With DFT-HSE06, we obtain for LaScO2Se (Cmcm) (+1.2% uniaxial strain along [100]) a longest La–neighbour distance in the first coordination sphere of 2.405 Å and a mean transverse strain ε_trans of -0.288 %. With DFT-PBEsol, we obtain for MnCo7 (Fm-3m) (+0.5% biaxial strain in the (110) plane) (remark: doubtful) a magnetic moment of 1.66 μ_B/atom. With DFT-r2SCAN, we obtain for ScIn3S6 (R-3, no. 148) (+0.5% biaxial strain in the (10-10) plane) (remark: doubtful) a reciprocal of the direction-averaged inverse hole effective mass of 0.931 mₑ. Calculations on BaTiH4 (R-3m, no. 166) with HISS yield a density of states N(E) averaged over approximately E_F ± 0.2 eV of 0.279 states/eV per atom, a polycrystalline shear modulus in the Voigt-Reuss-Hill approximation of 32.08 GPa, a Young's modulus (Voigt–Reuss–Hill average) of 82.23 GPa, an elastic modulus C11 of 77.91 GPa, an elastic modulus C12 of 39.21 GPa and an elastic modulus C13 of 48.38 GPa. Calculations on Sn2WMoTe8 (P3m1) with rev-vdW-DF2 yield a reflectance R at λ = 589 nm of 52.81 %, a refractive index at 589 nm of 4.038, an absorption index k at 589 nm of 2.974, a refractive index at 193 nm of 1.049 and an absorption index k at 193 nm of 1.989. Calculations on ordered Ba0.5Sr0.5O2 (C2/m, no. 12) (at 12 GPa) with HSE06+BSE yield a binding energy of the first direct exciton of 1.198 eV and a n_BSE(589 nm) of 1.893. Calculations on C2H8N4O3 (P2_1/c, no. 14) (at 1.5 GPa) with vdW-DF-C09 (remark: doubtful) yield a reciprocal of the direction-averaged inverse hole effective mass of 3.266 mₑ. Calculations on MgHfNi4 (F-43m) (-3.6% biaxial strain in the (001) plane, other dimensions held) with PET-MAD-S 1.6 (machine-learned potential) yield an energy difference ΔE with respect to the unstrained lattice of 41.81 meV/atom and a half-trace of the in-plane stress tensor (compression negative) of -15.88 GPa.